First-principles data

Within r2SCAN+rVV10, GaN(0001) with 5.7 × 10¹⁴ HF/cm² adsorbed on an initial termination of 75% Ga–OH and 25% Ga–H2O (1.05 nm² cell) (remark: a rebuilt layer, which a real surface needn't reach; from a provisional projection; the polar slab has an unscreened field; the starting surface has a lower form) is found to have a mean F-Ga ICOHP (added F bonded to 1 Ga) of -5.71 eV and a mean F-Ga bond order ICOBI (added F bonded to 1 Ga) of 0.49.
Within r2SCAN+rVV10, the reconstructed fluorinated (010) surface of β-Ga2O3, with F in terminal and bridging sites, following adsorption of 4.4 HF per nm² (1.37 nm² cell) (remark: a rebuilt layer, which a real surface needn't reach; from a provisional projection) is found to have a mean F-Ga ICOHP (added F bonded to 1 Ga and 1 H) of -3.79 eV, a mean F-Ga bond order ICOBI (added F bonded to 1 Ga and 1 H) of 0.32, a mean F-H ICOHP (added F bonded to 1 Ga and 1 H) of -7.66 eV and a mean F-H bond order ICOBI (added F bonded to 1 Ga and 1 H) of 0.51.
Within r2SCAN+rVV10, rearranged OH-terminated amorphous InGaZnO4 with 3.4 OH/nm² replaced by F (1.16 nm² cell) (remark: from a provisional projection; one patch of a glass that a learned potential made) is found to have a mean F-Ga ICOHP (added F bonded to 1 Ga) of -6.91 eV and a mean F-Ga bond order ICOBI (added F bonded to 1 Ga) of 0.65.